{"formula": "Sr3P2", "sg": "C2/m", "xc": "HSE06", "computed VBM–CBM gap [eV]": 2.25}
{"formula": "CuGeO3", "sg": "P-1, triclinic", "case": "(-111) face", "xc": "r2SCAN+U+rVV10", "surface energy σ [J/m2]": 1.32}